Simulation summary

| Formula | Symmetry | Method | Result |
|---|---|---|---|
| VCr$_{3}$Al$_{2}$ | P4mm | DFT (r2SCAN) | Curie temperature 1890 K; mean field temperature 3060 K; Curie Weiss temperature -2460 K; magnon bandwidth 744 meV |
| sodium zinc antimonide (NaZnSb) | P4/nmm | DFT (r2SCAN) | field gradient Vzz (Na) 0.03 ×10²¹ V/m²; field gradient Vzz (Zn) -1.47 ×10²¹ V/m²; field gradient's asymmetry (Zn) 0.00; quadrupole coupling size (Zn) 4.33 MHz; highest NQR line (Zn) 1.30 MHz; field gradient Vzz (Sb) -0.69 ×10²¹ V/m² |